First-principles data

HSE06 on r2SCAN geometries run on amorphous In-Ga-Zn oxide (In:Ga:Zn = 2:3:1), O atom (bonded to 3 Ga at 1.86 to 1.93 Å), defect-free, quenched sample 7 (remark: such values missed their lab check; a learned potential made the glass) finished: ¹⁷O quadrupole coupling C_Q (eQV_zz/h) = 5.06 MHz
DFT (r2SCAN) run on amorphous form of In₂O₃, In atom (bonded to 7 O; 2.40 Å from the defect) at interstitial H (charge +1; as a hydroxyl; nearest metals In at 2.4 Å, In at 2.4 Å, In at 2.5 Å, In at 2.7 Å and In at 3.5 Å) (remark: not checked against measurements; a learned potential made the glass; the structure isn't a minimum in HSE06; without the cell's charged background, about 0.2 eV higher per unit of positive charge; with the core hole its sign may differ) finished: In 1s BE shift (initial state only) vs. mean In BE of the defect-free film = 0.00 eV, initial-state In 1s core-level binding energy shift relative to the same atom in the defect-free structure = 0.25 eV
DFT (r2SCAN) run on Si₂CN₄ (silicon carbodiimide nitride) [Aea2], Mg_C finished: number of unpaired electrons in the +3 charge state = 1, number of unpaired electrons in the +2 charge state = 0.0, number of unpaired electrons in the +1 charge state = 1, number of unpaired electrons in the 0 charge state = 0.0, number of unpaired electrons in the -1 charge state = 1, number of unpaired electrons in the -2 charge state = 0.0
r2SCAN on r2SCAN+rVV10 geometries run on fluorinated (1̄11) face of monoclinic-phase HfO₂ carrying 18.3 fluorine atoms per square nanometer, N atom (bonded to N and C, and to Hf of the surface) of intact adsorbed benzotriazole, adsorbate coverage of 0.76 per nm² (remark: the surface is metastable, as it has a lower form; a bond of the surface opens) finished: N Bader charge (ground state) = -0.73 e, atoms-in-molecules (AIM) charge on N with the core vacancy present and its charge counted = -0.82 e, Bader electrons gained by the adsorbate upon core-hole creation (overestimates the charge transfer) = 0.18
RPBE//rev-vdW-DF2 run on fluorine adatom layer on the aluminum-terminated Ni₂Al₃(101̄1) surface, lateral cell area: 1.21 nm² (remark: not checked against measurements) finished: E_form per adsorbate (mean, 0.8 nm⁻², F₂(g) reference) = -4.60 eV, E_form per adsorbate (mean, 4.1 nm⁻², F₂(g) reference) = -4.46 eV
DD-PBE0 on r2SCAN geometries run on amorphous ZrO₂ with one added Sn atom, E_F at midgap (remark: not checked against measurements; a learned potential made the glass) finished: lowest-energy charge state = 4 e
transition-state theory on HSE06-D3(BJ)//r2SCAN+rVV10 run on Ge(111) surface with each topmost Ge atom bonded to one H atom, etch step (*Ge)Ge(OH)3 + HF(g) → *GeH + GeF(OH)3(g) (HF breaking the last Ge-Ge back bond), 1.25 nm² slab model (remark: r2SCAN+rVV10 missed its lab check on barriers) finished: log base 10 of the number of barrier crossings per second per open site from the gas at 25 °C and 1 Torr = -23.7, log base 10 of the number of barrier crossings per second per open site from the gas at 250 °C and 1 Torr = -12.8, log base 10 of the number of barrier crossings per second per open site from the gas at 600 °C and 1 Torr = -6.8, log10 k (k in s⁻¹, reaction from the adsorbed state, 25 °C) = -21.8, log10 k (k in s⁻¹, reaction from the adsorbed state, 250 °C) = -7.1, log10 k (k in s⁻¹, reaction from the adsorbed state, 600 °C) = 0.7
binary-encounter-Bethe (BEB) theory on Hartree-Fock orbitals with an ωB97M-V threshold run on gaseous ZnMe2(NH3), name: amminedimethylzinc (remark: this method missed its lab check) finished: maximum total electron ionization cross section σ_max = 12.4 Å²
DFT (r2SCAN) run on wurtzite aluminium nitride [P6₃mc], Ca_Al–Sc_Al complex, charge -1, atom: N with 2 Al at 1.82 Å, 1 Sc at 2.00 Å and 1 Ca at 2.20 Å, 2.0 Å from the defect finished: net Bader charge on N in the ground state = -2.13 e, Bader charge difference Δq of N (defective minus pristine crystal) = 0.27 e
harmonic transition-state theory on r2SCAN+rVV10//rev-vdW-DF2 run on IrCl(CO)₃* → IrCl(CO)₂* + CO* on H-precovered (7.8 nm⁻²) Al/Ir-terminated IrAl(110), lateral cell area: 1.02 nm² (remark: the same calculation in rev-vdW-DF2 missed its lab check on clean surfaces' barriers; the layer rearranges into a higher form than its reference, and a lower one may exist; may be too fast, as any rise to the separated fragments isn't counted; further bonds break past the saddle) finished: common logarithm of the reaction probability per surface collision from the gas phase at 300 °C, layer blocking not included = 0.0
r2SCAN on r2SCAN+rVV10 geometries run on amorphous Ta3N5, reaction Ta-N + HBr → Ta-Br + H-N of one molecule with one Ta-N bond, at one 2 Å bond picked for a low transition state, with the attacked Ta bonded to 5 N, and the leaving N to 3 Ta at angles of 113° and 137° to the bond (remark: the same calculation in r2SCAN+rVV10 missed its lab check on reaction energies; a learned potential made the glass; other bonds change too; the search is unsure in glasses with a metal; the molecule splits at another bond first; the attacked bond doesn't fully break) finished: energy change on reaction, starting from the free gas and the gas-free glass (negative when favoured) = 0.83 eV
PBEsol on r2SCAN+rVV10 geometries run on 7-cation-layer free-standing (100) slab of NaCl-type MgO (Fm-3m), 3×3 cell, bare, 1 Be_Mg per 79 Å² cell, dopants in the second cation layer (remark: not checked against measurements) finished: solution energy (taking up wurtzite BeO and giving off rock-salt MgO) = 1.597 eV per Be, change in E_vac(dopant side) − E_vac(far side) due to doping = -0.29 eV
BEEF-vdW on rev-vdW-DF2 geometries run on bare Ir(111) substrate, ordered monolayer of the thiol C11H25NS (R-SH → RS* + ½ H2, R = 11-aminoundecyl), Γ = 3.93 molecules nm⁻², 1/cell (remark: this kind of calculation missed its lab check; such changes were mostly too negative) finished: ΔΦ = -2.75 eV
DFT (r2SCAN) run on tantalum substituting for hafnium near the interface of amorphous HfO₂ on amorphous SiO₂, 7-coordinated site (all O) in amorphous HfO₂, 0.1 Å away from interface 2 (remark: one site in one model; one charge is only metastable; the glass itself may hold the carrier; includes a wider rearrangement of the stack; not converged with the cell's size; the same calculation in HSE06 missed its lab check) finished: (-3/-4) charge transition level above the a-HfO₂ VBM = 4.62 eV
B2GP-PLYP-D3(BJ)//ωB97X-D3(BJ) run on gas-phase ion-pair formation e⁻ + MgCp(NHtBu) → MgCp⁻ + NHtBu⁺ (rearranged) + e⁻ (remark: not checked against measurements) finished: thermodynamic energy threshold E_thr at 0 K = 7.30 eV
PBEsol with a finer k-mesh on r2SCAN+rVV10 geometries run on a shorted capacitor of polar (Pca21) Hf0.5Zr0.5O2 (001) between N-ended TiN(111) electrodes, 8 cation planes thick, ordered alloy, rock-salt TiN strained to fit the film, abrupt single-domain model, polarization counted from cubic fluorite, with 1/2 O added for each outermost cation at its top interface, at the top electrode (remark: the same calculation in r2SCAN+rVV10 missed its lab check; an electrode reconstructed; includes any change in the interface's bonding) finished: Δφ_Bn on switching P from pointing toward the electrode to pointing away from it = 0.43 eV
r2SCAN+rVV10 on rev-vdW-DF2 geometries run on bare RuAl(110), ordered monolayer of the phosphonic acid C11H23O3P (R-PO(OH)2 → RPO3H* + ½ H2, R = undec-10-enyl), 3.99 molecules per nm², 1 per cell (remark: not checked against measurements; r2SCAN+rVV10's magnetism here may be an artefact) finished: reaction energy per molecule relative to the uncoated surface and gas-phase molecules (negative = favorable) = -2.86 eV, work function of the surface without the monolayer = 4.80 eV
PW6B95-D3(BJ)//ωB97X-D3(BJ) run on gas-phase ligand exchange PtH2(CH3)Cp + BH3 → PtH3Cp + BH2CH3 (remark: not checked against measurements) finished: Δ_rH(298 K) = -82.5 kJ/mol
harmonic transition-state theory on rev-vdW-DF2 run on scission of surface-bound Rh(CH₂CHCH₂)₃ into surface-bound Rh(CH₂CHCH₂)₂ and CH₂CHCH₂ on Rh(100) (remark: this method missed its lab check on barriers; the path may not begin at the reactant's pose; it probably has a faster way to split; the saddle is mainly another motion than the bond's breaking) finished: lg(k_rev/s⁻¹) at 300 °C, site-normalised, unit coverages = 6.1, reactive sticking coefficient at 300 °C (log10) = 0.0
r2SCAN+rVV10 run on Hf₀.₂₅Zr₀.₇₅O₂ in the tetragonal P42/nmc structure with Al replacing 12.5% of the cations, charge-balanced by vacancies on 3.12% of the O sites, σ = 0, single SQS configuration, Zr₂₁Hf₇Al₄O₆₂ (remark: the tetragonal cell is distorted, and is tetragonal only on average) finished: mass density = 6.739 g/cc, effective polar-mode frequency = 288 1/cm
DFT (r2SCAN) run on TaC (tantalum(IV) carbide) [Fm3̄m], Ca_Ta (remark: not checked against measurements) finished: solution energy of Ca relative to bulk Ca and bulk Ta = 1.60 eV
DFT (r2SCAN) run on in-plane diffusion of the H interstitial within the (101) twin boundary in MnP-type NiSi (remark: not checked against measurements; some host atoms leave their sites in the lowest form) finished: segregation energy relative to the same defect in bulk NiSi (negative = favourable) = -0.78 eV
LAK with a full core hole on r2SCAN geometries run on amorphous indium gallium zinc oxide with an atomic ratio of In:Ga:Zn = 3:2:1, O atom (neighbours Ga at 1.88 Å (which has 5 O), In at 2.08 Å (5 O), In at 2.10 Å (6 O)), melt-quench model no. 8, without defects, 1 eV smearing, energy calibration from the experimental ZnO peak position (remark: not checked against measurements; a learned potential made the glass) finished: maximum cross-section σ_max of the 1st of 4 O K-edge absorption peaks = 0.84 Mb, X-ray absorption cross-section σ at the 2nd of 4 O K-edge peaks = 0.75 Mb, oxygen K-edge X-ray absorption cross section at peak 3 of 4 = 0.74 Mb, absolute height of the 4th of 4 oxygen K-edge XAS peaks = 0.74 Mb
RPBE at r2SCAN's lattice run on cubic indium monophosphide [F4̄3m], Pᵢ, charge +3, Td symmetry, local vibrational mode: the 2nd highest of 2 found about its light atoms, mostly of atoms other than the defect's P, in a phonon gap (remark: its lab check passed, but had no case like this; further local modes may be missing; may depend on the cell's size and k-points) finished: harmonic frequency = 250 1/cm